Computed values

second transition state in the aqueous cleavage of the Si-Si bond of Si(OH)3-SiH3 (a cluster model of silicon) by HF, 4 further explicit waters, etchant at 1 mol/L, associative path; at this point: Si-Si breaks | ωB97M-V/SMD//B3LYP-D4 | Wiberg bond index of the Si–Si bond to the leaving group 0.19 | intrinsic atomic orbital partial charge on the central silicon atom 1.94 e | intrinsic atomic orbital (IAO) charge of the departing silicon -0.27 e
intermediate in the aqueous oxidation of the Si-Si bond of Si(OSiH3)(SiH3)(OH)-SiH3 (a cluster model of silicon with oxygen) by H2O2, 3 further explicit waters, etchant at 1 mol/L, multistep oxidation; at this point: adduct | ωB97M-V/SMD//B3LYP-D4 | Wiberg bond index of the Si–Si bond to the leaving group 0.92 | intrinsic atomic orbital partial charge on the central silicon atom 1.02 e | intrinsic atomic orbital (IAO) charge of the departing silicon 0.32 e
transition state in the aqueous oxidation of the Si-Si bond of Si(SiH3)2(OH)-SiH3 (a cluster model of silicon) by Cl2, 3 further explicit waters, etchant at 1 mol/L, one-step oxidation; at this point: 2 Si-Cl bonds form, Si-Si breaks and Cl-Cl breaks | ωB97M-V/SMD//B3LYP-D4 | Wiberg bond index of the Si–Si bond to the leaving group 0.74 | intrinsic atomic orbital partial charge on the central silicon atom 0.53 e | intrinsic atomic orbital (IAO) charge of the departing silicon 0.39 e | Si-Cl WBO (bond being formed) 0.16
intermediate in the aqueous oxidation of the Si-Si bond of Si(OSiH3)(SiH3)(OH)-SiH3 (a cluster model of silicon with oxygen) by HO2⁻, 3 further explicit waters, etchant at 1 mol/L, multistep oxidation; at this point: adduct | ωB97M-V/SMD//B3LYP-D4 | Wiberg bond index of the Si–Si bond to the leaving group 0.89 | intrinsic atomic orbital partial charge on the central silicon atom 1.13 e | intrinsic atomic orbital (IAO) charge of the departing silicon 0.28 e
first intermediate in the aqueous cleavage of the Si-Si bond of Si(OH)-Si at a corner of a ten-atom cage cut from silicon and capped with H, as on a (111) face (a cluster model of silicon) by HF2⁻, 3 further explicit waters, etchant at 1 mol/L, associative path; at this point: adduct | ωB97M-V/SMD//B3LYP-D4 | Wiberg bond index of the Si–Si bond to the leaving group 0.75 | intrinsic atomic orbital partial charge on the central silicon atom 0.81 e | intrinsic atomic orbital (IAO) charge of the departing silicon 0.03 e | WBI(Si–F, new bond) 0.35
the first intermediate in the aqueous cleavage of the Si-Si bond of SiH2(OH)-SiH3 (a cluster model of silicon) by HF, 3 further explicit waters, etchant at 1 mol/L, associative path; at this point: adduct | ωB97M-V/SMD//B3LYP-D4 | Wiberg bond index of the Si–Si bond to the leaving group 0.94 | intrinsic atomic orbital partial charge on the central silicon atom 0.91 e | intrinsic atomic orbital (IAO) charge of the departing silicon 0.30 e | WBI(Si–F, new bond) 0.34
second transition state in the aqueous cleavage of the Si-Si bond of Si(OH)2F-SiH3 (a cluster model of silicon) by water, 3 further explicit waters, in pure water, associative path; at this point: Si-Si breaks and 3 H transfers | ωB97M-V/SMD//B3LYP-D4 | Wiberg bond index of the Si–Si bond to the leaving group 0.13 | intrinsic atomic orbital partial charge on the central silicon atom 1.97 e | intrinsic atomic orbital (IAO) charge of the departing silicon -0.31 e
first transition state in the aqueous cleavage of the Si-Si bond of SiH2(OH)-SiH2BH3⁻ (a cluster model of boron-doped silicon) by OH⁻, 3 further explicit waters, etchant at 1 mol/L, associative path; at this point: Si-O forms and H transfer | ωB97M-V/SMD//B3LYP-D4 (remark: continuum solvation is poor at so high a charge) | Wiberg bond index of the Si–Si bond to the leaving group 0.97 | intrinsic atomic orbital partial charge on the central silicon atom 0.81 e | intrinsic atomic orbital (IAO) charge of the departing silicon 0.29 e | Si-O WBO (bond being formed) 0.10
second transition state in the aqueous cleavage of the Si-Si bond of Si(OH)3-SiH2BH3⁻ (a cluster model of boron-doped silicon) by HF, 3 further explicit waters, etchant at 1 mol/L, associative path; at this point: Si-Si breaks and 2 H transfers | ωB97M-V/SMD//B3LYP-D4 | Wiberg bond index of the Si–Si bond to the leaving group 0.26 | intrinsic atomic orbital partial charge on the central silicon atom 1.90 e | intrinsic atomic orbital (IAO) charge of the departing silicon -0.22 e
the transition state in the aqueous cleavage of the Si-Si bond of SiH3-SiH3 (a cluster model of silicon) by water (helped by HF), 3 further explicit waters, etchant at 1 mol/L, direct path with no adduct; at this point: Si-O forms, Si-Si breaks and 5 H transfers | ωB97M-V/SMD//B3LYP-D4 | Wiberg bond index of the Si–Si bond to the leaving group 0.16 | intrinsic atomic orbital partial charge on the central silicon atom 0.96 e | intrinsic atomic orbital (IAO) charge of the departing silicon -0.21 e | Si-O WBO (bond being formed) 0.64
the first transition state in the aqueous oxidation of the Si-Si bond of SiH(OH)-Si on an edge of a ten-atom cage cut from silicon and capped with H, as on a (100) face (a cluster model of silicon) by H2O2, 3 further explicit waters, etchant at 1 mol/L, multistep oxidation; at this point: Si-O forms and H transfer | ωB97M-V/SMD//B3LYP-D4 | Wiberg bond index of the Si–Si bond to the leaving group 0.92 | intrinsic atomic orbital partial charge on the central silicon atom 0.78 e | intrinsic atomic orbital (IAO) charge of the departing silicon 0.00 e | Si-O WBO (bond being formed) 0.33
second transition state in the aqueous oxidation of the Si-Si bond of Si(SiH3)F2-SiH3 (a cluster model of silicon) by H2O2, 3 further explicit waters, etchant at 1 mol/L, multistep oxidation; at this point: Si-O forms, Si-Si breaks, O-O breaks and H transfer | ωB97M-V/SMD//B3LYP-D4 | Wiberg bond index of the Si–Si bond to the leaving group 0.72 | intrinsic atomic orbital partial charge on the central silicon atom 1.26 e | intrinsic atomic orbital (IAO) charge of the departing silicon 0.27 e
the third transition state in the aqueous oxidation of the Si-Si bond of Si(GeH3)(SiH3)(OH)-SiH3 (a cluster model of SiGe) by peracetic acid, 3 further explicit waters, etchant at 1 mol/L, multistep oxidation; at this point: Si-O forms, Si-Si breaks, O-O breaks and 3 H transfers | ωB97M-V/SMD//B3LYP-D4 | Wiberg bond index of the Si–Si bond to the leaving group 0.77 | intrinsic atomic orbital partial charge on the central silicon atom 0.77 e | intrinsic atomic orbital (IAO) charge of the departing silicon 0.36 e
second transition state in the aqueous cleavage of the Si-Si bond of Si(SiH3)2(OH)-SiH3 (a cluster model of silicon) by water (helped by HF), 3 further explicit waters, etchant at 1 mol/L, associative path; at this point: Si-Si breaks and 2 H transfers | ωB97M-V/SMD//B3LYP-D4 | Wiberg bond index of the Si–Si bond to the leaving group 0.10 | intrinsic atomic orbital partial charge on the central silicon atom 1.00 e | intrinsic atomic orbital (IAO) charge of the departing silicon -0.26 e
first transition state in the aqueous cleavage of the Si-Si bond of Si(OH)F2-SiH3 (a cluster model of silicon) by HF2⁻, 3 further explicit waters, etchant at 1 mol/L, associative path; at this point: Si-F forms and H transfer | ωB97M-V/SMD//B3LYP-D4 | Wiberg bond index of the Si–Si bond to the leaving group 0.92 | intrinsic atomic orbital partial charge on the central silicon atom 1.61 e | intrinsic atomic orbital (IAO) charge of the departing silicon 0.34 e | Si-F WBO (bond being formed) 0.17
first intermediate in the aqueous cleavage of the Si-Si bond of Si(SiH3)2(OH)-SiH3 (a cluster model of silicon) by OH⁻, 3 further explicit waters, etchant at 1 mol/L, associative path; at this point: adduct | ωB97M-V/SMD//B3LYP-D4 | Wiberg bond index of the Si–Si bond to the leaving group 0.74 | intrinsic atomic orbital partial charge on the central silicon atom 0.78 e | intrinsic atomic orbital (IAO) charge of the departing silicon 0.15 e